DFT results

Crystal; Symmetry; System; Functional; Result
trigonal GaCrVC; No. 164; -; MS-B86bl; density of states within about 0.4 eV of the Fermi level 0.613 states/eV per atom
rhombohedral TaZrC2; No. 166; superlattice with 1/1 periodicity; rev-vdW-DF2; elastic Debye temperature 643.2 K
KGdSe2; R-3m; -; HSE06; magnetic moment 1.75 μB per atom
Hf3Zr3Ge2N; P31m; 1 + 1 superlattice; PET-MAD-S 1.6 (machine-learned potential); "shear modulus (Hill average) 48.35 GPa; Young's modulus (Hill average) 125.9 GPa; highest zone-centre vibration of the computed cell 414.0 cm⁻¹; Poisson's ratio (Hill average) 0.302; longitudinal speed of sound in a polycrystal 4.380 km/s; transverse speed of sound in a polycrystal 2.334 km/s"